According to DFT (PBEsol), ordered W0.5Mo0.5 (Cmm2) (under biaxial strain of +3% in the (001) plane, other dimensions fixed) has an electronic DOS in a window of about ±0.2 eV centered on the Fermi energy of 0.583 states/eV per atom, a strain energy of 54.48 meV atom⁻¹ and an average in-plane stress (tensile positive) of 17.72 GPa.